Calculated properties

r2SCAN+rVV10 predicts that Rb$_2$InBr$_5$ (space group I4mm) has a conduction-band density-of-states effective mass of 0.49 m_e, a N$_c$ at room temperature of 8.6e+18 per cm³, an E$_{CB2}$ − E$_{CB1}$ of 1.94 eV, a valence-band hole effective mass of 2.2 m_e, a density of states effective mass of holes of 5.7 m_e and a 300 K effective density of valence-band states N$_V$ of 3.4e+20 per cm³.

DFT (r2SCAN) gives BaSrZnO$_3$ (space group Cmcm) a conduction-band density-of-states effective mass of 0.42 m_e, a N$_c$ at room temperature of 6.8e+18 per cm³, an E$_{CB2}$ − E$_{CB1}$ of 1.12 eV, a valence-band hole effective mass of 2.9 m_e, a density of states effective mass of holes of 4.1 m_e and a 300 K effective density of valence-band states N$_V$ of 2.1e+20 per cm³.

r2SCAN+rVV10 predicts that CaIn$_2$P$_2$ (space group R$\bar{3}$m) has a conduction-band density-of-states effective mass of 0.59 m_e, a N$_c$ at room temperature of 1.1e+19 per cm³, an E$_{CB2}$ − E$_{CB1}$ of 0.35 eV, a valence-band hole effective mass of 0.22 m_e, a density of states effective mass of holes of 0.40 m_e and a 300 K effective density of valence-band states N$_V$ of 6.4e+18 per cm³.

r2SCAN+rVV10 predicts that Cs$_2$Ag$_2$ZrS$_4$ (space group P4$_2$/mcm) has a conduction-band density-of-states effective mass of 0.79 m_e, a N$_c$ at room temperature of 1.8e+19 per cm³, an E$_{CB2}$ − E$_{CB1}$ of 0.02 eV, a valence-band hole effective mass of 0.84 m_e, a density of states effective mass of holes of 0.98 m_e and a 300 K effective density of valence-band states N$_V$ of 2.4e+19 per cm³.

r2SCAN+U gives Yb$_2$Co$_3$O$_8$ (space group C2) a conduction-band density-of-states effective mass of 34 m_e, a N$_c$ at room temperature of 4.9e+21 per cm³, a splitting between the lowest CB and the next like-spin CB of 0.00 eV, an energy separation to the opposite-spin conduction band minimum of 1.03 eV, a valence-band hole effective mass of 5.9 m_e and a density of states effective mass of holes of 6.6 m_e.

r2SCAN+U predicts that Na3Mo(PO4)2 (space group P-3m1) has a conduction-band density-of-states effective mass of 6.0 m_e, a N$_c$ at room temperature of 3.7e+20 per cm³, a splitting between the lowest CB and the next like-spin CB of 0.10 eV, a valence-band hole effective mass of 2.9 m_e, a density of states effective mass of holes of 7.8 m_e and a 300 K effective density of valence-band states N$_V$ of 5.5e+20 per cm³.

DFT (r2SCAN) predicts that Na$_2$PbO$_2$ (space group Pbcn) has a conduction-band density-of-states effective mass of 2.5 m_e, a N$_c$ at room temperature of 9.6e+19 per cm³, an E$_{CB2}$ − E$_{CB1}$ of 0.00 eV, a valence-band hole effective mass of 3.4 m_e, a density of states effective mass of holes of 5.5 m_e and a 300 K effective density of valence-band states N$_V$ of 3.2e+20 per cm³.

DFT (r2SCAN) predicts that LiLuPdSi (space group F$\bar{4}$3m) has a conduction-band density-of-states effective mass of 1.8 m_e, a N$_c$ at room temperature of 6.1e+19 per cm³, an E$_{CB2}$ − E$_{CB1}$ of 1.69 eV, a valence-band hole effective mass of 0.25 m_e, a density of states effective mass of holes of 1.4 m_e and a 300 K effective density of valence-band states N$_V$ of 4e+19 per cm³.

DFT (r2SCAN) gives LaAu$_2$O$_4$ (space group I4$_1$/a) a conduction-band density-of-states effective mass of 8.9 m_e, a N$_c$ at room temperature of 6.7e+20 per cm³, a splitting between the lowest CB and the next like-spin CB of 0.15 eV, a valence-band hole effective mass of 8.6 m_e, a density of states effective mass of holes of 11 m_e and a 300 K effective density of valence-band states N$_V$ of 9.4e+20 per cm³.

r2SCAN+U gives Rb$_2$Li$_2$CoO$_4$ (space group P$\bar{1}$) a conduction-band density-of-states effective mass of 26 m_e, a N$_c$ at room temperature of 3.2e+21 per cm³, a splitting between the lowest CB and the next like-spin CB of 0.06 eV, a valence-band hole effective mass of 10 m_e, a density of states effective mass of holes of 12 m_e and a 300 K effective density of valence-band states N$_V$ of 1.1e+21 per cm³.

r2SCAN+rVV10 predicts that TlSrInCl$_6$ (space group P$\bar{3}$1c) has a conduction-band density-of-states effective mass of 3.5 m_e, a N$_c$ at room temperature of 1.6e+20 per cm³, an E$_{CB2}$ − E$_{CB1}$ of 0.01 eV, a valence-band hole effective mass of 1.3 m_e, a density of states effective mass of holes of 1.8 m_e and a 300 K effective density of valence-band states N$_V$ of 5.9e+19 per cm³.

DFT (r2SCAN) predicts that Hg2Ta2F11 (space group C2/c) has a conduction-band density-of-states effective mass of 4.2 m_e, a N$_c$ at room temperature of 2.2e+20 per cm³, an E$_{CB2}$ − E$_{CB1}$ of 0.93 eV, a valence-band hole effective mass of 0.29 m_e, a density of states effective mass of holes of 3.7 m_e and a 300 K effective density of valence-band states N$_V$ of 1.8e+20 per cm³.

DFT (r2SCAN) gives B1 RbF a conduction-band density-of-states effective mass of 0.48 m_e, a N$_c$ at room temperature of 8.4e+18 per cm³, an E$_{CB2}$ − E$_{CB1}$ of 4.05 eV, a valence-band hole effective mass of 3.7 m_e, a density of states effective mass of holes of 21 m_e and a 300 K effective density of valence-band states N$_V$ of 2.3e+21 per cm³.

r2SCAN+U predicts that ZnFeF$_5$ (space group P2$_1$/c) has a conduction-band density-of-states effective mass of 47 m_e, a N$_c$ at room temperature of 8e+21 per cm³, a splitting between the lowest CB and the next like-spin CB of 0.00 eV, a valence-band hole effective mass of 5.2 m_e, a density of states effective mass of holes of 5.4 m_e and a 300 K effective density of valence-band states N$_V$ of 3.1e+20 per cm³.

r2SCAN+rVV10 gives C$_4$H$_{22}$Cl$_3$NdO$_{10}$ (space group P$\bar{1}$) a conduction-band density-of-states effective mass of 0.67 m_e, a N$_c$ at room temperature of 1.4e+19 per cm³, an E$_{CB2}$ − E$_{CB1}$ of 0.91 eV, a valence-band hole effective mass of 8.5 m_e, a density of states effective mass of holes of 7.6 m_e and a 300 K effective density of valence-band states N$_V$ of 5.2e+20 per cm³.

r2SCAN+rVV10 gives Rb$_2$LuScS$_4$ (space group P$\bar{3}$m1) a conduction-band density-of-states effective mass of 2.1 m_e, a N$_c$ at room temperature of 7.6e+19 per cm³, an E$_{CB2}$ − E$_{CB1}$ of 0.44 eV, a valence-band hole effective mass of 0.91 m_e, a density of states effective mass of holes of 2.3 m_e and a 300 K effective density of valence-band states N$_V$ of 8.9e+19 per cm³.

r2SCAN+U gives Mg$_{30}$AlVO$_{32}$ (space group P4/mmm) a conduction-band density-of-states effective mass of 0.96 m_e, a N$_c$ at room temperature of 2.4e+19 per cm³, a splitting between the lowest CB and the next like-spin CB of 1.31 eV, a valence-band hole effective mass of 6.4 m_e, a density of states effective mass of holes of 7.0 m_e and a 300 K effective density of valence-band states N$_V$ of 4.7e+20 per cm³.

r2SCAN+U gives LiCoPdO$_4$ (space group Imma) a conduction-band density-of-states effective mass of 1.0 m_e, a N$_c$ at room temperature of 2.7e+19 per cm³, an E$_{CB2}$ − E$_{CB1}$ of 0.00 eV, a valence-band hole effective mass of 4.5 m_e, a density of states effective mass of holes of 12 m_e and a 300 K effective density of valence-band states N$_V$ of 9.9e+20 per cm³.

r2SCAN+U gives Ba$_2$Co(AsO$_4$)$_2$ (space group P$\bar{1}$) a conduction-band density-of-states effective mass of 13 m_e, a N$_c$ at room temperature of 1.1e+21 per cm³, a splitting between the lowest CB and the next like-spin CB of 0.21 eV, a valence-band hole effective mass of 14 m_e, a density of states effective mass of holes of 14 m_e and a 300 K effective density of valence-band states N$_V$ of 1.3e+21 per cm³.

DFT (r2SCAN) predicts that Ba$_4$Bi$_3$F$_{17}$ (space group P1) has a conduction-band density-of-states effective mass of 7.9 m_e, a N$_c$ at room temperature of 5.6e+20 per cm³, an E$_{CB2}$ − E$_{CB1}$ of 0.18 eV, a valence-band hole effective mass of 7.9 m_e, a density of states effective mass of holes of 8.1 m_e and a 300 K effective density of valence-band states N$_V$ of 5.8e+20 per cm³.

r2SCAN+rVV10 gives SrSe$_3$ (space group P$\bar{4}$2$_1$m) a conduction-band density-of-states effective mass of 1.0 m_e, a N$_c$ at room temperature of 2.6e+19 per cm³, an E$_{CB2}$ − E$_{CB1}$ of 0.20 eV, a valence-band hole effective mass of 1.9 m_e, a density of states effective mass of holes of 8.0 m_e and a 300 K effective density of valence-band states N$_V$ of 5.7e+20 per cm³.

r2SCAN+rVV10 predicts that C$_{13}$H$_{15}$ClO$_7$ (space group P1) has a conduction-band density-of-states effective mass of 3.7 m_e, a N$_c$ at room temperature of 1.8e+20 per cm³, an E$_{CB2}$ − E$_{CB1}$ of 0.60 eV, a valence-band hole effective mass of 4.8 m_e, a density of states effective mass of holes of 5.2 m_e and a 300 K effective density of valence-band states N$_V$ of 3e+20 per cm³.

DFT (r2SCAN) predicts that RbLa(SO$_4$)$_2$ (space group P2/c) has a conduction-band density-of-states effective mass of 49 m_e, a N$_c$ at room temperature of 8.5e+21 per cm³, an E$_{CB2}$ − E$_{CB1}$ of 0.00 eV, a valence-band hole effective mass of 19 m_e, a density of states effective mass of holes of 17 m_e and a 300 K effective density of valence-band states N$_V$ of 1.8e+21 per cm³.

DFT (r2SCAN) predicts that ordered In$_{1.5}$Ga$_{0.5}$F$_3$ (space group Fmmm) has a conduction-band density-of-states effective mass of 1.2 m_e, a N$_c$ at room temperature of 3.4e+19 per cm³, an E$_{CB2}$ − E$_{CB1}$ of 1.81 eV, a valence-band hole effective mass of 0.68 m_e, a density of states effective mass of holes of 2.6 m_e and a 300 K effective density of valence-band states N$_V$ of 1e+20 per cm³.

DFT (r2SCAN) predicts that Cs2BrClF8 (space group Immm) has a conduction-band density-of-states effective mass of 12 m_e, a N$_c$ at room temperature of 1.1e+21 per cm³, an E$_{CB2}$ − E$_{CB1}$ of 0.00 eV, a valence-band hole effective mass of 9.8 m_e, a density of states effective mass of holes of 7.6 m_e and a 300 K effective density of valence-band states N$_V$ of 5.3e+20 per cm³.

r2SCAN+rVV10 predicts that C$_3$H$_{15}$Cl$_3$MnNO$_3$P (space group P2$_1$) has a conduction-band density-of-states effective mass of 1.9 m_e, a N$_c$ at room temperature of 6.5e+19 per cm³, a splitting between the lowest CB and the next like-spin CB of 0.00 eV, an energy separation to the opposite-spin conduction band minimum of 0.06 eV, a valence-band hole effective mass of 15 m_e and a density of states effective mass of holes of 8.4 m_e.

DFT (r2SCAN) gives PbAlF$_5$ (space group I4/m) a conduction-band density-of-states effective mass of 0.89 m_e, a N$_c$ at room temperature of 2.1e+19 per cm³, an E$_{CB2}$ − E$_{CB1}$ of 0.09 eV, a valence-band hole effective mass of 5.5 m_e, a density of states effective mass of holes of 11 m_e and a 300 K effective density of valence-band states N$_V$ of 9e+20 per cm³.

r2SCAN+rVV10 predicts that CsAgCaBr$_4$ (space group P2$_1$/m) has a conduction-band density-of-states effective mass of 0.39 m_e, a N$_c$ at room temperature of 6.1e+18 per cm³, an E$_{CB2}$ − E$_{CB1}$ of 1.18 eV, a valence-band hole effective mass of 1.9 m_e, a density of states effective mass of holes of 5.1 m_e and a 300 K effective density of valence-band states N$_V$ of 2.9e+20 per cm³.

r2SCAN+U gives InVF$_6$ (space group P$\bar{3}$1c) a conduction-band density-of-states effective mass of 22 m_e, a N$_c$ at room temperature of 2.5e+21 per cm³, a splitting between the lowest CB and the next like-spin CB of 0.00 eV, an energy separation to the opposite-spin conduction band minimum of 1.22 eV, a valence-band hole effective mass of 31 m_e and a density of states effective mass of holes of 24 m_e.

r2SCAN+U+rVV10 gives RbK2VBr6 (space group R3) a conduction-band density-of-states effective mass of 5.0 m_e, a N$_c$ at room temperature of 2.8e+20 per cm³, a splitting between the lowest CB and the next like-spin CB of 1.22 eV, an energy separation to the opposite-spin conduction band minimum of 1.22 eV, a valence-band hole effective mass of 14 m_e and a density of states effective mass of holes of 12 m_e.

DFT (r2SCAN) predicts that BiScMoO$_6$ (space group P$\bar{3}$1c) has a conduction-band density-of-states effective mass of 1.7 m_e, a N$_c$ at room temperature of 5.7e+19 per cm³, an E$_{CB2}$ − E$_{CB1}$ of 0.51 eV, a valence-band hole effective mass of 0.55 m_e, a density of states effective mass of holes of 0.54 m_e and a 300 K effective density of valence-band states N$_V$ of 9.9e+18 per cm³.

r2SCAN+U predicts that Na3Cr3MoO8 (space group C2/m) has a conduction-band density-of-states effective mass of 4.7 m_e, a N$_c$ at room temperature of 2.5e+20 per cm³, a splitting between the lowest CB and the next like-spin CB of 0.87 eV, a valence-band hole effective mass of 20 m_e, a density of states effective mass of holes of 17 m_e and a 300 K effective density of valence-band states N$_V$ of 1.8e+21 per cm³.